Simulation summary

- W diffusion in bulk hcp Ru: RPBE (remark: the same calculation in r2SCAN missed its lab check) energy of the substitutional W above the most stable state of W there 0.00 eV, energy of the pair of substitutional W and a vacancy on Ru sites above the most stable state of W there 2.64 eV